Calculated properties

formula & symmetry & case & method & remark & result \\
\hline
amorphous SiO$_2$ surface with an OH density of 4.1 nm⁻² & - & HfCl4 adsorbed on a full inhibitor layer of (dimethylamino)trimethylsilane (bound by SiMe3(NMe2) + H* → SiC3H9* + C2H7N; 2.8 per nm²), less one molecule per cell,, lateral cell area 1.45 nm², under 10 Pa of gas & transition-state theory on HSE06-D3(BJ)//r2SCAN+rVV10 & not checked against measurements; one patch of a glass that a learned potential made; the slab has a lower form; with estimated vibrations & log10 of the equilibrium fractional coverage by the intact molecule, ignoring reactions (250 °C) -3.9 \\
the gas-phase protolysis TiBr4 + (CH3)2NNH2 → Ti(CH3N(CH3)NH)Br3 + HBr & - & - & ωB97M-V//ωB97X-D3(BJ) & - & Eckart tunneling factor at the highest transition state (100 °C) 1; Eckart tunneling factor at the highest transition state (200 °C) 1; Eckart tunneling factor at the highest transition state (300 °C) 1; Eckart tunneling factor at the highest transition state (400 °C) 1 \\
CH$_3$F on Al/Rh-terminated RhAl(110) & - & - & optB88-vdW//rev-vdW-DF2 & the same calculation in rev-vdW-DF2 missed its lab check & adsorption energy (negative if bound) -0.30 eV; formation energy (against CH4(g), HF(g) and H2(g)) 0.77 eV \\
Cu & Fm-3m & free-standing 0.76 nm thick (110) film, 6 atomic layers, with 5.5 F atoms/nm² adsorbed in an ordered layer on the top face & r2SCAN & not checked against measurements & adsorption energy per F atom (against ½ F2, negative if bound, without zero-point energy) -3.43 eV \\
amorphous 4:2:3 indium-gallium-zinc oxide & - & O atom (neighbours In at 2.07 Å (which has 5 O), In at 2.09 Å (4 O), In at 2.20 Å (6 O); 2.55 Å from the defect) at an O vacancy holding one H (charge +1; as H on metal; the missing O was bonded to 3 In; nearest metals In at 2.1 Å, In at 2.2 Å, In at 2.4 Å, In at 3.1 Å and In at 3.2 Å) & LAK ΔSCF on r2SCAN geometries & not checked against measurements; a learned potential made the glass; without the cell's charged background, about 0.2 eV higher per unit of positive charge & core-level O 1s binding-energy shift (relative to its element's mean in the defect-free film) -0.12 eV \\
gaseous RuCpH(CO)2 & - & name: dicarbonyl(cyclopentadienyl)hydridoruthenium & ωB97M-V//ωB97X-D3(BJ) & not checked against measurements; the ion is at best metastable & anion vertical detachment energy 1.02 eV \\
TaCl$_5$* + SiH$_3$* → TaCl$_4$* + SiH$_3$Cl* step on the (10-12) surface of TaSi$_2$ with Si termination & - & - & optB88-vdW//rev-vdW-DF2 & the same calculation in rev-vdW-DF2 missed its lab check; the barrier may be far too high, as the path may not begin at the reactant's lowest pose; further bonds break past the saddle & activation barrier from the separately adsorbed reactants 0.96 eV \\
diamond(100)-(2×1), with one H on each dimer atom & - & surface C atom (bonded to 4 C; 1.8 Å below the surface's top heavy atom; one of 8 alike) & PBEsol ΔSCF on r2SCAN+rVV10 geometries & - & core-level C 1s binding energy (from the vacuum level, calibrated to one measured line) 288.18 eV \\
otherwise clean GaAs(001)-β2(2×4) & - & reaction H* → H(g) (desorption of a radical) at a surface As atom, a neighbouring As bears nothing, the dimer is a top one, 2.55 nm² cell & r2SCAN+rVV10 & - & length of the As-H bond before it breaks 1.51 Å \\
polar orthorhombic (Pca21) HfO2 with In on 6.25% of the cation sites and Nb on 6.25% of the cation sites & - & stress-free, one quasi-random Hf28In2Nb2O64 cell, uniform polarization reversal with oxygen crossing the cation planes, through Pbcm & r2SCAN+rVV10 & this method missed its lab check; real films switch at far lower fields & intrinsic coercive field from the path's steepest slope (forward) 17.1 MV/cm; intrinsic coercive field from the path's steepest slope (backward) 16.8 MV/cm \\
gas-phase dissociation InH(NEtMe)⁺ → InH + NEtMe⁺ (rearranged) & - & - & ωB97M-V//ωB97X-D3(BJ) & not checked against measurements & dissociation energy at 0 K 0.02 eV \\
Mo(110) (clean surface) & - & C atom (in CH3; bonded to 3 H, and to 3 Mo of the surface) of reacted AlMe2(OiPr) (split into C4H10AlO (on Mo) and CH3 (on Mo)), coverage = 0.89/nm2 & RPBE ΔSCF on r2SCAN+rVV10 geometries & not checked against measurements; other products may be lower & core-level C 1s binding-energy shift (relative to C bonded to 3 H and Al in gaseous AlMe2(OiPr), after adding the adsorbate-free surface's work function) -0.76 eV \\
the reaction cyclo[CH(CH2CH3)CH2CH2CH2CH2CH2]* → cyclo[C(CH2CH3)CH2CH2CH2CH2CH2]* + H* on Ru(0001) & - & - & rev-vdW-DF2 & not checked against measurements & reaction energy (each species adsorbed separately) 0.09 eV \\
diamond cubic Si & - & substitutional N, charge 0, spin 1/2, about C3v symmetry, nucleus: Si with 4 Si at 2.35 Å, 3.73 Å from the atom with the most spin, mean of 3 alike & DD-PBE0 on HSE06 geometries & - & net spin on the atom (in its Voronoi cell) 0.035 electrons \\
HfO$_2$:Si,Ti (3.12 and 3.12 cat%, respectively) in the monoclinic P21/c phase & - & fully relaxed, single Hf$_{30}$SiTiO$_{64}$ SQS & r2SCAN+rVV10 & - & mean Born effective charge of Si 4.33 e; mean Born effective charge of Hf 5.13 e; mean Born effective charge of Ti 5.06 e; mean Born effective charge of O -2.55 e \\
N/NiAl(110) with 8.7 N atoms nm⁻² adsorbed on the originally clean surface & - & reaction 1/2 N2(g) → N(surface), A = 0.92 nm² per surface cell & rev-vdW-DF2//r2SCAN+rVV10 & r2SCAN+rVV10 missed its lab check; a rebuilt layer, which a real surface needn't reach; r2SCAN+rVV10's magnetism here may be an artefact; this coverage is unstable against its neighbours, or a lower structure was missed & mean reaction energy (from zero up to this coverage) -0.37 eV; mean reaction energy (from 4.3 per nm² up to this coverage) -0.48 eV \\
BH$_3$(ads) on Rh(111) with an initial acetylacetonate coverage of 1.3 per nm² & - & 1.57 nm² cell, acac: acetylacetonate & optB88-vdW//rev-vdW-DF2 & the same calculation in rev-vdW-DF2 missed its lab check on clean surfaces; the clean surface's cell may differ in width & change in adsorption energy from the clean surface (positive if weaker) -0.01 eV \\
gas-phase reaction InMe(NMe2)2 → In(NMe2)2 + Me & - & - & CCSD(T)//PBE0-D3(BJ) & not checked against measurements; the program warned about an electronic state & bond dissociation enthalpy at 298 K 261.9 kJ/mol \\
HfO$_2$(-111) (monoclinic, hydroxylated, 2.3 terminal OH + 2.3 bridging OH + 2.3 H$_2$O per nm²) & - & surface O atom (bonded to H and Hf; accepting 2 H bonds from O; 0.3 Å below the surface's top heavy atom; one of 3 alike) & PBEsol ΔSCF on r2SCAN+rVV10 geometries & its lab check passed, but had no case like this & core-level O 1s binding energy (from the vacuum level, calibrated to one measured line) 536.02 eV; core-level O 1s binding-energy shift (relative to the substrate's own line) 1.13 eV \\
amorphous In-Zn oxide (In:Zn = 2:1) & - & Zn atom (bonded to 4 O at 1.91 to 2.03 Å), defect-free, quenched sample 1 & HSE06 on r2SCAN geometries & such values missed their lab check; a learned potential made the glass & quadrupole coupling C_Q of ⁶⁷Zn -22.4 MHz \\
cubic LiF & Fm-3m & (110)-oriented surface, 15.5 Å thick slab, stepped cleavage, 3.99 × 5.64 Å surface cell, F atom 1.37 Å below the topmost atom & r2SCAN & - & Bader charge -0.91 e; shortest F-Li distance 1.867 Å \\
periodic bulk crystal of BaF$_2$ & Fm-3m & etch reaction BaF2(s) + Hacac(g) → BaF(acac)(g) + HF(g) & r2SCAN+rVV10 & - & overall reaction energy per atom removed 3.78 eV \\
amorphous Ta2O5 with 4.7 OH per nm² & - & reaction O-H* + MoO2Cl2 → O-MoO2Cl* + HCl at a full inhibitor layer of (dimethylamino)trimethylsilane (bound by SiMe3(NMe2) + H* → SiC3H9* + C2H7N; 3.9 per nm²), 1.27 nm² cell & optB88-vdW//r2SCAN+rVV10 & not checked against measurements; from a constrained structure, not a true saddle; one patch of a glass that a learned potential made; the constraint may raise the top; the slab has a lower form; the true top may be higher & transition-state energy (relative to the separated reactants) 2.17 eV; activation barrier (from the adsorbed state) 2.70 eV; shift of the transition-state energy by the inhibitor (inhibited less uninhibited surface, each at its best site) 3.43 eV \\
the Al vacancy on fcc Al(331) & - & ideal cut & PBEsol + transition-state theory with r2SCAN vibrations & the same calculation in r2SCAN missed its lab check on pure metals' adatoms & log10 of the defect's own diffusion coefficient in cm²/s at 300 °C (along [-110]) -7.3; log10 of the surface mass-transport diffusivity δD in cm³/s at 100 °C (along [-110]) -20.4; log10 of the surface mass-transport diffusivity δD in cm³/s at 300 °C (along [-110]) -16.7; log10 of the surface mass-transport diffusivity δD in cm³/s at 400 °C (along [-110]) -15.6 \\
4H-SiC & P6$_3$mc & Si vacancy adjacent to the H interstitial, 4H polytype, charge -2, C1 but nearly Cs symmetry, local vibrational mode: the highest of 3, mainly a stretch of C-H & r2SCAN & - & share of the mode's kinetic energy (on the defect's H) 0.93; share of the mode's kinetic energy (on a C 1.10 Å from the defect's H) 0.07; angle of the motion from the c axis (for the defect's H) 70 degrees \\
amorphous InGaZnO4 & - & O atom (bonded to 2 In, 1 Ga and 1 Zn; 2.96 Å from the defect) at interstitial H (charge -1; as a hydroxyl; nearest metals Ga at 2.4 Å, Ga at 2.5 Å, Zn at 2.8 Å, Ga at 2.9 Å and Ga at 3.1 Å) & r2SCAN & not checked against measurements; a learned potential made the glass; metals trap two of the electrons, and in HSE06 such forms are almost never as stable as charge +1; without the cell's charged background, about 0.2 eV higher per unit of positive charge; with the core hole its sign may differ & initial-state O 1s binding-energy shift (relative to its element's mean in the defect-free film) 0.15 eV; initial-state O 1s binding-energy shift (relative to the same atom without the defect) 0.07 eV \\
sublimation of Al$_2$(NiPr$_2$)$_2$H$_4$ & - & molecular crystal, SG C2/c, 2 f.u./primitive cell & r2SCAN+rVV10//rev-vdW-DF2 & the same calculation in rev-vdW-DF2 missed its lab check on differences between like compounds & static sublimation energy (no vibrations) 122.3 kJ/mol; sublimation enthalpy at 298 K 119.1 kJ/mol \\
beta-Ga$_2$O$_3$ & C2/m & Pd atom occupying a Ga lattice site, ground-state structure at each charge state q & r2SCAN & the supercell may bias an open shell's anisotropy; not checked against measurements & slope of the formation energy with tensile biaxial strain in the (001) plane (charge 0) -79 meV/%; slope of the formation energy with tensile strain under uniaxial stress along [100] (charge 0) 7 meV/% \\
an O vacancy in amorphous In-Ga oxide (In:Ga = 3:1) & - & 180-atom sample no. 7, Fermi level at the conduction band minimum, against ½O2 & r2SCAN & a learned potential made the glass; not checked against measurements & lowest formation energy plus long-range migration barrier (charge +2) 2.71 eV \\
dissociation of adsorbed CH$_3$OH into adsorbed CH$_3$O and adsorbed H on the Ru/Si-terminated (110) surface of CsCl-type RuSi & - & - & rev-vdW-DF2 & this method missed its lab check & activation barrier from the adsorbed reactant 0.69 eV; energy of the transition state relative to the gas-phase reactant 0.10 eV \\
polar orthorhombic HfO$_2$ (space group 29) with a cation-site Ce fraction of 9.38% & - & cell relaxed to zero stress, single Hf$_{29}$Ce$_3$O$_{64}$ SQS, all units switched together through Pbcm, oxygen penetrating the cation planes & PBEsol & the same calculation in r2SCAN+rVV10 missed its lab check; real films switch at far lower fields & intrinsic coercive field from the path's steepest slope (forward) 17.7 MV/cm; intrinsic coercive field from the path's steepest slope (backward) 17.6 MV/cm \\
gas-phase dissociative electron attachment e⁻ + IrCp(C2H4) → Ir(C2H4) + Cp⁻ & - & - & CCSD(T)//ωB97X-D3(BJ) & not checked against measurements & thermochemical threshold energy at 0 K 2.15 eV \\